K₂InNbS₄ in I4̄2m by r²SCAN+rVV10 -> net magnetization 0.00 μ_B/atom
LuMg2B6 in P6/mmm by DFT (r2SCAN) -> net magnetization 0.00 μ_B/atom
Ni₈Bi₈SI₂ in Pmmn by r²SCAN+rVV10 -> net magnetization 0.00 μ_B/atom
AuGa₄ in Ccce by DFT (r2SCAN) -> net magnetization 0.00 μ_B/atom
La2NiZnI in P-6m2 by r²SCAN+rVV10 -> net magnetization 0.00 μ_B/atom
TaNSe in Pmmn by DFT (r2SCAN) -> net magnetization 0.00 μ_B/atom
KSbCl₂F₂ in C2/c by r²SCAN+rVV10 -> net magnetization 0.00 μ_B/atom
Sc3SnB in Pm-3m by DFT (r2SCAN) -> net magnetization 0.00 μ_B/atom
LaAg₂ in Imma by DFT (r2SCAN) -> net magnetization 0.00 μ_B/atom
Ca₂Pb₅Si in P4/mmm by DFT-PBEsol -> net magnetization 0.00 μ_B/atom
RbLaS₂ in R3̄m by r²SCAN+rVV10 -> net magnetization 0.00 μ_B/atom
RbH2AsO4 in Fdd2 by DFT (r2SCAN) -> net magnetization 0.00 μ_B/atom
ullmannite-type NiSbSe by DFT (r2SCAN) -> net magnetization 0.00 μ_B/atom
BiTh₂AsN₂ in P4̄m2 by r²SCAN+rVV10 -> net magnetization 0.00 μ_B/atom
TiRh₆B₄ in P6̄m2 by DFT (r2SCAN) (remark: the magnetic order is undecided) -> net magnetization 0.05 μ_B/atom
YRhO₃ in Pnma by DFT (r2SCAN) -> net magnetization 0.00 μ_B/atom
Ca₇TlIn₂N₂ in Cmmm by r²SCAN+rVV10 -> net magnetization 0.00 μ_B/atom
GaCr₃S₆ in R3 by DFT (r2SCAN) -> net magnetization 0.90 μ_B/atom
RbLiBr₂ in Cmcm by DFT (r2SCAN) -> net magnetization 0.00 μ_B/atom
Ti₂Mo in P3̄m1 by DFT (r2SCAN) -> net magnetization 0.00 μ_B/atom
CsPbBiS3 in P3m1 by r²SCAN+rVV10 -> net magnetization 0.00 μ_B/atom
ThOsC2 in Amm2 by r²SCAN+rVV10 -> net magnetization 0.00 μ_B/atom
GeBrCl in Pmn2₁ by optB86b-vdW -> net magnetization 0.00 μ_B/atom
Ir2ZnGe3 in Pn-3m by DFT (r2SCAN) -> net magnetization 0.00 μ_B/atom